Computed values

BeZnSnGeAs4 (I-4) | Kwant, on bands from HSE06 with spin-orbit coupling | peak forward tunneling current density: 1.5 log₁₀ of A/cm² | zero-bias tunneling resistance: -3.4 log₁₀ of Ω cm² | tunneling current density at 0.3 V reverse bias: 4 log₁₀ of A/cm²